{"compound": "amorphous In-Zn oxide (In:Zn = 1:3)", "system": "Zn atom (bonded to 4 O; 2.91 Å from the defect) at an O vacancy holding two H (charge +2; as one H on metal and a hydroxyl; the missing O was bonded to 3 In and 1 Zn; nearest metals Zn at 1.7 Å, In at 2.0 Å, In at 2.6 Å, In at 3.0 Å and In at 3.6 Å)", "method": "LAK on r²SCAN geometries", "remark": "such values missed their lab check; a learned potential made the glass", "⁶⁷Zn quadrupole coupling constant (C_Q) [MHz]": -12.5}
{"compound": "a-InZnO (In:Zn = 1:5)", "system": "Zn atom (bonded to 4 O; 3.46 Å from the defect) at an O vacancy (charge +2; the missing O was bonded to 4 Zn; nearest metals Zn at 2.1 Å, Zn at 2.4 Å, Zn at 2.5 Å, Zn at 3.1 Å and Zn at 3.2 Å)", "method": "HSE06 on r²SCAN geometries", "remark": "such values missed their lab check; a learned potential made the glass; includes a lasting rearrangement of the glass", "⁶⁷Zn quadrupole coupling constant (C_Q) [MHz]": 23.5}
{"compound": "amorphous In-Ga-Zn oxide (In:Ga:Zn = 1:3:6)", "system": "Zn atom (bonded to 4 O; 3.73 Å from the defect) (the higher in coupling of 2 such) at an O vacancy (charge 0; the missing O was bonded to 1 In, 1 Ga and 2 Zn; nearest metals Zn at 1.6 Å, Zn at 1.7 Å, In at 2.2 Å, Ga at 2.4 Å and Zn at 2.8 Å)", "method": "LAK on r²SCAN geometries", "remark": "such values missed their lab check; a learned potential made the glass", "⁶⁷Zn quadrupole coupling constant (C_Q) [MHz]": 21.5}
{"compound": "amorphous In-Zn oxide (In:Zn = 1:2)", "system": "Zn atom (bonded to 4 O at 1.89 to 2.05 Å), defect-free, quenched sample 5", "method": "r²SCAN with semicore states", "remark": "such values missed their lab check; a learned potential made the glass", "⁶⁷Zn quadrupole coupling constant (C_Q) [MHz]": -22.4}
{"compound": "low-density amorphous InGaZnO4 (5.24 g/cm³)", "system": "Zn atom (bonded to 4 O; 2.46 Å from the defect) at an O vacancy with one H 4.2 Å away (charge -1; as H on metal; the missing O was bonded to 2 In and 1 Zn; the metals nearest to the vacant site are In at 1.6 Å, In at 1.8 Å, Zn at 2.2 Å, Zn at 2.6 Å and In at 3.4 Å)", "method": "DFT (r2SCAN)", "remark": "such values missed their lab check; a learned potential made the glass; metals trap two of the electrons, and in HSE06 such forms are almost never as stable as charge +1", "⁶⁷Zn quadrupole coupling constant (C_Q) [MHz]": 20.2, "asymmetry η_Q of the quadrupole coupling tensor": 0.74}
{"compound": "amorphous In-Ga-Zn oxide (In:Ga:Zn = 1:3:2)", "system": "Zn atom (bonded to 4 O; 3.98 Å from the defect) at an O vacancy holding one H (charge -1; as H on metal; the missing O was bonded to 2 Ga and 2 Zn; nearest metals Ga at 1.8 Å, Zn at 2.2 Å, Ga at 2.4 Å, Zn at 3.3 Å and Ga at 3.6 Å)", "method": "DFT (r2SCAN)", "remark": "such values missed their lab check; a learned potential made the glass; metals trap two of the electrons, and in HSE06 such forms are almost never as stable as charge +1", "⁶⁷Zn quadrupole coupling constant (C_Q) [MHz]": 24.2, "asymmetry η_Q of the quadrupole coupling tensor": 0.78}
{"compound": "In-Ga-Zn oxide (amorphous, 1:1:4 metal atomic ratio)", "system": "Zn atom (bonded to 4 O; 2.48 Å from the defect) at interstitial H (charge -1; as a hydroxyl; nearest metals Zn at 2.5 Å, In at 2.6 Å, Zn at 2.9 Å, In at 2.9 Å and Zn at 3.4 Å)", "method": "HSE06 on r²SCAN geometries", "remark": "such values missed their lab check; a learned potential made the glass; metals trap two of the electrons, and in HSE06 such forms are almost never as stable as charge +1; includes a lasting rearrangement of the glass", "⁶⁷Zn quadrupole coupling constant (C_Q) [MHz]": 29.1}
{"compound": "a-GaZnO (Ga:Zn = 1:5)", "system": "Zn atom (bonded to 3 O; to 4 O without the defect; 3.96 Å from the defect) at interstitial H (charge -1; as a hydroxyl; nearest metals Zn at 2.4 Å, Zn at 2.5 Å, Zn at 2.5 Å, Zn at 2.6 Å and Ga at 2.8 Å)", "method": "HSE06 on r²SCAN geometries", "remark": "such values missed their lab check; a learned potential made the glass; metals trap two of the electrons, and in HSE06 such forms are almost never as stable as charge +1; includes a lasting rearrangement of the glass", "⁶⁷Zn quadrupole coupling constant (C_Q) [MHz]": 49.7}
{"compound": "a-GaZnO (Ga:Zn = 1:1)", "system": "Zn atom (bonded to 4 O at 1.93 to 2.09 Å), pristine, quenched model 5", "method": "r²SCAN with semicore states", "remark": "such values missed their lab check; a learned potential made the glass", "⁶⁷Zn quadrupole coupling constant (C_Q) [MHz]": 21.9}
{"compound": "In-Ga-Zn oxide (amorphous, 1:1:2 metal atomic ratio)", "system": "Zn atom (bonded to 4 O at 1.90 to 2.06 Å), pristine, quenched model 7", "method": "LAK on r²SCAN geometries", "remark": "such values missed their lab check; a learned potential made the glass", "⁶⁷Zn quadrupole coupling constant (C_Q) [MHz]": 22.1}
{"compound": "In-Ga-Zn oxide (amorphous, 5:1:6 metal atomic ratio)", "system": "Zn atom (bonded to 4 O; 2.49 Å from the defect) at an O vacancy holding two H (charge 0; as one H on metal and a hydroxyl; the missing O was bonded to 2 In and 1 Ga; nearest metals Ga at 1.9 Å, In at 2.3 Å, In at 2.5 Å, Zn at 3.2 Å and Zn at 3.8 Å)", "method": "DFT (r2SCAN)", "remark": "such values missed their lab check; a learned potential made the glass; it may ionize in a larger cell", "⁶⁷Zn quadrupole coupling constant (C_Q) [MHz]": 25.1, "asymmetry η_Q of the quadrupole coupling tensor": 0.76}
{"compound": "In-Ga-Zn oxide (amorphous, 2:1:3 metal atomic ratio)", "system": "Zn atom (bonded to 5 O; 3.26 Å from the defect) at an O vacancy holding one H (charge -1; as H on metal; the missing O was bonded to 2 In and 1 Ga; nearest metals Ga at 2.0 Å, In at 2.4 Å, In at 2.4 Å, Zn at 3.1 Å and Ga at 3.1 Å)", "method": "LAK on r²SCAN geometries", "remark": "such values missed their lab check; a learned potential made the glass; it may ionize in a larger cell; metals trap two of the electrons, and in HSE06 such forms are almost never as stable as charge +1; includes a lasting rearrangement of the glass", "⁶⁷Zn quadrupole coupling constant (C_Q) [MHz]": 8.4}
{"compound": "In-Ga-Zn oxide (amorphous, 3:2:1 metal atomic ratio)", "system": "Zn atom (bonded to 4 O; 3.75 Å from the defect) at an O vacancy (charge 0; the missing O was bonded to 1 In, 1 Ga and 1 Zn; nearest metals Zn at 1.6 Å, Ga at 1.6 Å, In at 2.2 Å, Ga at 3.2 Å and Ga at 3.7 Å)", "method": "LAK on r²SCAN geometries", "remark": "such values missed their lab check; a learned potential made the glass", "⁶⁷Zn quadrupole coupling constant (C_Q) [MHz]": -18.2}
{"compound": "a-InZnO (In:Zn = 5:1)", "system": "Zn atom (bonded to 4 O; to 5 O without the defect; 2.25 Å from the defect) at interstitial H (charge -1; as a hydroxyl; nearest metals Zn at 2.2 Å, In at 2.4 Å, In at 2.5 Å, In at 2.7 Å and In at 3.1 Å)", "method": "DFT (r2SCAN)", "remark": "such values missed their lab check; a learned potential made the glass; the structure isn't a minimum in HSE06; it may ionize in a larger cell; metals trap two of the electrons, and in HSE06 such forms are almost never as stable as charge +1; includes a lasting rearrangement of the glass", "⁶⁷Zn quadrupole coupling constant (C_Q) [MHz]": 27.6, "asymmetry η_Q of the quadrupole coupling tensor": 0.43}
{"compound": "amorphous Ga-Zn oxide (Ga:Zn = 1:2)", "system": "Zn atom (bonded to 4 O; to 5 O without the defect; 3.90 Å from the defect) at an O vacancy holding one H (charge +1; as H on metal; the missing O was bonded to 1 Ga and 3 Zn; nearest metals Ga at 1.8 Å, Zn at 2.0 Å, Zn at 2.3 Å, Zn at 3.1 Å and Ga at 3.4 Å)", "method": "LAK on r²SCAN geometries", "remark": "such values missed their lab check; a learned potential made the glass; includes a lasting rearrangement of the glass", "⁶⁷Zn quadrupole coupling constant (C_Q) [MHz]": -17.1}
{"compound": "In-Ga-Zn oxide (amorphous, 1:4:1 metal atomic ratio)", "system": "Zn atom (bonded to 4 O; 3.92 Å from the defect) at interstitial H (charge -1; as a hydroxyl; nearest metals Ga at 2.3 Å, Ga at 2.5 Å, Ga at 2.5 Å, Ga at 2.9 Å and In at 3.3 Å)", "method": "LAK on r²SCAN geometries", "remark": "such values missed their lab check; a learned potential made the glass; metals trap two of the electrons, and in HSE06 such forms are almost never as stable as charge +1; includes a lasting rearrangement of the glass", "⁶⁷Zn quadrupole coupling constant (C_Q) [MHz]": -15.1}
{"compound": "In-Ga-Zn oxide (amorphous, 2:1:2 metal atomic ratio)", "system": "Zn atom (bonded to 4 O; 3.62 Å from the defect) at interstitial H (charge +1; as a hydroxyl; nearest metals Ga at 2.5 Å, Ga at 2.5 Å, Zn at 2.6 Å, In at 2.7 Å and In at 2.7 Å)", "method": "LAK on r²SCAN geometries", "remark": "such values missed their lab check; a learned potential made the glass; includes a lasting rearrangement of the glass", "⁶⁷Zn quadrupole coupling constant (C_Q) [MHz]": 25.9}
{"compound": "a-GaZnO (Ga:Zn = 5:1)", "system": "Zn atom (bonded to 4 O; 3.08 Å from the defect) at interstitial H (charge -1; as a hydroxyl; nearest metals Ga at 2.3 Å, Ga at 2.4 Å, Ga at 2.6 Å, Ga at 2.7 Å and Zn at 3.1 Å)", "method": "HSE06 on r²SCAN geometries", "remark": "such values missed their lab check; a learned potential made the glass; metals trap two of the electrons", "⁶⁷Zn quadrupole coupling constant (C_Q) [MHz]": -20.6}
{"compound": "a-GaZnO (Ga:Zn = 2:1)", "system": "Zn atom (bonded to 4 O; 3.48 Å from the defect) at an O vacancy holding one H (charge +1; as H on metal; the missing O was bonded to 2 Ga and 2 Zn; nearest metals Ga at 2.2 Å, Zn at 2.4 Å, Ga at 2.4 Å, Zn at 2.6 Å and Ga at 3.5 Å)", "method": "HSE06 on r²SCAN geometries", "remark": "such values missed their lab check; a learned potential made the glass", "⁶⁷Zn quadrupole coupling constant (C_Q) [MHz]": 29.6}
{"compound": "In-Ga-Zn oxide (amorphous, 3:1:2 metal atomic ratio)", "system": "Zn atom (bonded to 5 O; 3.49 Å from the defect) at an O vacancy (charge 0; the missing O was bonded to 3 In; nearest metals In at 1.9 Å, In at 1.9 Å, In at 2.3 Å, Zn at 3.5 Å and Zn at 3.5 Å)", "method": "LAK on r²SCAN geometries", "remark": "such values missed their lab check; a learned potential made the glass; the sign means little, as η is near 1", "⁶⁷Zn quadrupole coupling constant (C_Q) [MHz]": -7.0}
{"compound": "amorphous In-Ga-Zn oxide (In:Ga:Zn = 1:2:1)", "system": "Zn atom (bonded to 4 O; 3.81 Å from the defect) at an O vacancy (charge 0; the missing O was bonded to 1 In and 2 Ga; nearest metals Ga at 1.5 Å, Ga at 1.8 Å, In at 2.9 Å, In at 2.9 Å and Zn at 3.2 Å)", "method": "DFT (r2SCAN)", "remark": "such values missed their lab check; a learned potential made the glass", "⁶⁷Zn quadrupole coupling constant (C_Q) [MHz]": -15.5, "asymmetry η_Q of the quadrupole coupling tensor": 0.87}
{"compound": "In-Ga-Zn oxide (amorphous, 10:1:1 metal atomic ratio)", "system": "Zn atom (bonded to 4 O; 3.25 Å from the defect) at an O vacancy with one H 3.3 Å away (charge -1; as H on metal; the missing O was bonded to 2 Ga and 1 Zn; the metals nearest to the vacant site are Ga at 1.6 Å, In at 2.0 Å, Ga at 2.2 Å, Zn at 3.3 Å and In at 3.7 Å)", "method": "DFT (r2SCAN)", "remark": "such values missed their lab check; a learned potential made the glass; it may ionize in a larger cell; metals trap two of the electrons, and in HSE06 such forms are almost never as stable as charge +1; includes a lasting rearrangement of the glass", "⁶⁷Zn quadrupole coupling constant (C_Q) [MHz]": -15.4, "asymmetry η_Q of the quadrupole coupling tensor": 0.49}
{"compound": "In-Ga-Zn oxide (amorphous, 2:3:1 metal atomic ratio)", "system": "Zn atom (bonded to 4 O at 1.92 to 2.11 Å), pristine, quenched model 8", "method": "r²SCAN with semicore states", "remark": "such values missed their lab check; a learned potential made the glass", "⁶⁷Zn quadrupole coupling constant (C_Q) [MHz]": -25.0}